Crystal  Symmetry  Functional  Volume [Å³/atom]
Zn4Se2STe  I-42m  Stillinger-Weber (force field)  23.5